formula  case  theory  remark  result
a free-standing (011) film of 7 cation layers cut from monoclinic (P21/c) HfO2  bare  one-shot HSE06 on r2SCAN+rVV10 orbitals and geometries  not checked against measurements  specific surface energy (mean of both faces) 1.76 J m-2; relative energy with the bulk monoclinic (P21/c) phase set to zero 586.5 meV per cation
free-standing rutile (P42/mnm) TiO2(001) slab with 10 cation layers  biaxially strained by -2%, no adsorbates  one-shot HSE06 on r2SCAN+rVV10 orbitals and geometries  not checked against measurements  specific surface energy (mean of both faces, relative to the equally strained crystal) 1.32 J m-2